{"compound": "Cu(111) (clean) vs. a-Al2O3 (7.2 OH nm⁻²)", "system": "initial uptake of trimethylaluminium with no inhibitor, precursor partial pressure 10 Pa", "method": "transition-state theory on rev-vdW-DF2//r2SCAN+rVV10 (no better than guessing on published processes)", "remark": "this method missed its lab check on sticking probabilities; first steps on ideal surfaces, not a film's selectivity; one patch of a glass that a learned potential made; the limits are for a further step that takes 1 s or no time; the slab has a lower form; this approach missed its lab check on selectivity; uptake on Cu(111) may be too high", "lower limit of log_10[R_uptake(Cu(111))/R_uptake(Al2O3)] at 150 °C": -7.6, "lower limit of log_10[R_uptake(Cu(111))/R_uptake(Al2O3)] at 250 °C": -7.1, "lower limit of log_10[R_uptake(Cu(111))/R_uptake(Al2O3)] at 350 °C": -6.6, "log10(uptake rate on Cu(111) / uptake rate on Al2O3) at 150 °C, upper limit": 0.0, "log10(uptake rate on Cu(111) / uptake rate on Al2O3) at 250 °C, upper limit": -0.1, "log10(uptake rate on Cu(111) / uptake rate on Al2O3) at 350 °C, upper limit": -0.5}